bare NiSi(010), in the setting Pnma, whose b is the shortest axis versus amorphous SiO2 with 4.1 OH per nm², initial uptake of MoCl5 after the inhibitor aniline (100 Pa; a full layer wherever it stays), precursor at 10 Pa / transition-state theory on optB88-vdW//r2SCAN+rVV10 (no better than guessing on published processes) (remark: r2SCAN+rVV10 missed its lab check on sticking probabilities; first steps on ideal surfaces, not a film's selectivity; one patch of a glass that a learned potential made; the slab has a lower form; this approach missed its lab check on selectivity; uptake on NiSi(010) is rough; uptake on SiO2 may be too low) / log₁₀ of the uptake selectivity ratio, NiSi(010) over SiO2, at 250 °C 0.0